## C₆H₈O₄ (P1̄, triclinic)
r²SCAN+rVV10 results
electron effective mass: 4.50 mₑ

## Rb5PTe (P4/mmm)
r²SCAN+rVV10 results
electron effective mass: 0.23 mₑ

## C13H12AlCl3N2 (P-1)
r²SCAN+rVV10 results
electron effective mass: 5.20 mₑ

## MnTiO₄ (P2₁/c, monoclinic)
r²SCAN+U results
electron effective mass: 2.10 mₑ

## ZnP2O6 (Cc)
DFT-r2SCAN results
electron effective mass: 0.52 mₑ

## Bi₂OSe₂ (P4/nmm, tetragonal)
HSE06+SOC results
electron effective mass: 0.13 mₑ

## LiCdScBr₆ (P3̄1c, trigonal)
r²SCAN+rVV10 results
electron effective mass: 4.70 mₑ

## LiTl₃Pa₂Se₆ (C2/m, monoclinic)
r²SCAN+rVV10 results
electron effective mass: 2.00 mₑ

## KBi₃O₄Cl₂ (Amm2, orthorhombic)
DFT-r2SCAN results
electron effective mass: 0.60 mₑ

## M-fergusonite PrNbO₄
DFT-r2SCAN results
electron effective mass: 1.30 mₑ

## Na₂YBiS₄ (P2/m, monoclinic)
DFT-r2SCAN results
electron effective mass: 0.44 mₑ

## C₁₂H₄Br₄O₂ (P2₁/c, monoclinic)
r²SCAN+rVV10 results
electron effective mass: 11.00 mₑ